Computed values

DFT-HSE06 gives arsenic at the germanium position (site 2 of 2) in trigonal Pd$_{2}$Ge (#157) (1 out of 9) a density of states N(E) averaged over approximately E$_{F}$ ± 0.4 eV of 0.163 states/eV per atom.
DFT-PBEsol predicts that an orthorhombic Cu$_{2}$GeSeTe$_{2}$(100) slab (#44) (4.2 Å thick film) has a conduction band minimum below the vacuum level of 4.06 eV.
DFT-HSE06 predicts that a cubic PtSbSe(001) slab (#198) (9.5 Å thick film) (remark: doubtful: it includes the strain energy of another functional's geometry) has a surface energy σ of 0.34 J/m².
HSE12s predicts that the (010) surface of Fe5As (Cmmm) (17.8 Å film) has a theoretical E$_{gap}$ of 0.00 eV.
DFT-PBEsol predicts that a neutral vacant aluminum site in rhombohedral GaAlS$_{3}$ (#155) (supercell size: 70 atoms) (remark: doubtful: the moment doesn't fit the electron count, so bands are partly filled on this k-mesh) has a total magnetization of the cell of 1.557 μ_B and a maximum local spin moment of 0.162 μ_B.
PBEsol+DMFT gives orthorhombic ZrNi$_{2}$Si$_{2}$ (#69) a theoretical E$_{gap}$ of 0.00 eV.
rVV10 predicts that a 2D sheet of monoclinic TiSn$_{4}$Se$_{10}$ (#12) (2-layer slab) has a theoretical E$_{gap}$ of 0.00 eV.
DFT-PBEsol predicts that La2Cu3AuAs4 (C222) has a density of states N(E) averaged over approximately E$_{F}$ ± 0.4 eV of 0.242 states/eV per atom.
HSE12s predicts that a monoclinic Ga$_{4}$Al$_{2}$AsSb$_{5}$(100) slab (#5) (6.4 Å thick film) has an ionization potential of 5.21 eV.
r²SCAN+SOC gives a rhombohedral ZrV$_{3}$C$_{4}$(11$\bar{2}$0) slab (#166) (7.5 Å thick film) (remark: doubtful: it includes the strain energy of another functional's geometry) a surface energy σ of 2.91 J/m².
v2-sregTM gives dittmarite-type KH$_{2}$CoPO$_{5}$ a maximum local spin moment of 2.655 μ_B.
DFT-HSE06 gives monoclinic Y$_{2}$Pt$_{6}$Al (#12) a theoretical E$_{gap}$ of 0.00 eV.
DFT-r2SCAN gives Sn substituting for In (site 1 of 3) in Ti6TaIn5 (Cmmm) (10% Sn) an a-axis length of 4.260 Å, a b-axis length of 12.99 Å, a unit-cell parameter c of 8.140 Å, an average nearest-neighbor distance at the 12-coordinate dopant site of 3.019 Å and a change in average atomic volume of 0.338 %.
DFT-r2SCAN predicts that tetragonal Sb$_{2}$Ga$_{2}$O$_{4}$SeS (#107) has a ΔH$_{f}$ of -1.26 eV atom⁻¹.
DFT-r2SCAN predicts that a 2D sheet of monoclinic SnPO$_{3}$F (#14) (layer count 1) (remark: doubtful: it includes the strain energy of another functional's geometry) has a ΔH$_{f}$ of -2.22 eV atom⁻¹.
DFT-r2SCAN gives hexagonal Ru$_{4}$Rh$_{3}$ (#176) a density of states N(E) averaged over approximately E$_{F}$ ± 0.4 eV of 1.011 states/eV per atom.
rSCAN gives RhAl2 (Fm-3m) a volume of 16.5 A^3/atom.
SevenNet-l3i5 (machine-learned potential) predicts that monoclinic ordered In$_{0.6}$Ga$_{0.4}$P$_{0.2}$As$_{0.8}$ (#8) has an elastic Debye temperature θ$_{D}$ of 260.4 K.
rVV10 predicts that a hexagonal close-packed Sn(11$\bar{2}$0) slab (6.7 Å thick film) (remark: doubtful) has a density of states N(E) averaged over approximately E$_{F}$ ± 0.2 eV of 0.374 states/eV per atom.
WC gives a monoclinic Pd$_{4}$Au$_{3}$In$_{2}$(001) slab (#12) (8.3 Å thick film) (remark: doubtful: it includes the strain energy of another functional's geometry) a surface energy σ of 1.36 J/m².
DFT-r2SCAN gives a tetragonal ordered BeSn$_{0.5}$Ge$_{0.5}$P$_{2}$(100) slab (#82) (13.2 Å thick film) (remark: doubtful: the cells may differ in a second way, such as a distortion that only some of them made, so their differences needn't come from the stated change) a surface energy σ of 1.13 J/m².
N12 predicts that germanium at the gallium position (site 3 of 4) in monoclinic CaNi$_{4}$Ga$_{8}$ (#12) (1 out of 16) (remark: doubtful: it includes the strain energy of another functional's geometry) has a substitution energy of 0.37 eV.
DFT-PBEsol gives rhombohedral NaYTl$_{2}$Cl$_{6}$ (#148) a direction-averaged hole mass m$_{h}$ (harmonic mean) of 5.168 m_0, a Hill shear modulus of 5.75 GPa, a modulus of elasticity (Hill average) of 15.47 GPa, a single-crystal elastic constant C11 of 27.94 GPa and a single-crystal elastic constant C12 of 16.82 GPa.
DFT-HSE06 gives carbon at the oxygen position in γ-Mg$_{2}$GeO$_{4}$ (1 out of 32) (remark: doubtful: two programs disagree under PBEsol) a maximum local spin moment of 1.079 μ_B.
DFT-r2SCAN predicts that a neutral vacant selenium site (site 2 of 4) in trigonal TaSn$_{2}$S$_{2}$Se$_{4}$ (#156) (supercell size: 36 atoms) has a density of states N(E) averaged over approximately E$_{F}$ ± 0.4 eV of 0.248 states/eV per atom.
DFT-HSE06 predicts that hexagonal HfPtAl (#190) has a density of states N(E) averaged over approximately E$_{F}$ ± 0.4 eV of 0.283 states/eV per atom.
AM05 gives a neutral vacant niobium site in cubic NbNi$_{2}$Sn (#225) (supercell size: 32 atoms) (remark: doubtful) a density of states N(E) averaged over approximately E$_{F}$ ± 0.4 eV of 0.623 states/eV per atom.
DFT-HSE06 predicts that aluminum at the tin position in hexagonal Ba$_{5}$Ga$_{5}$Sn (#187) (1 out of 4) has a density of states N(E) averaged over approximately E$_{F}$ ± 0.4 eV of 0.358 states/eV per atom.
DFT-r2SCAN predicts that lithium at the palladium position (site 2 of 2) in tetragonal WPd$_{3}$ (#139) (3.7% Li doping) has an a-axis length of 3.839 Å, a unit-cell parameter c of 8.023 Å, an average nearest-neighbor distance at the 12-coordinate dopant site of 2.731 Å and a change in average atomic volume of -0.348 %.
DFT-HSE06 gives a rhombohedral NiAgF$_{2}$(11$\bar{2}$0) slab (#166) (5.8 Å thick film) (remark: doubtful: it includes the strain energy of another functional's geometry) a surface energy σ of 0.67 J/m².
DFT-PBEsol predicts that a thin (10$\bar{1}$0)-oriented layer of Sc$_{3}$Pt$_{2}$ (about 12 Å thick, with silver in place of the outermost platinum) has a vacuum work function of 3.84 eV.
DFT-HSE06 gives a neutral K vacancy in KLaO2 (P63/mmc) (32-atom cell) a theoretical highest occupied to lowest unoccupied eigenvalue gap of 0.000 eV, a total magnetization of the cell of 1 μ_B and a maximum local spin moment of 0.076 μ_B.